crystal & space group & system & method & remark & calculated Eg^dir [eV] \\
\hline
(11-20) ordered Sn0.25Si0.75C surface & R3m, No. 160 & 8.1 Å thin film & PBE & doubtful: the gap is so narrow that the bands may be crossed or inverted & 0.267 \\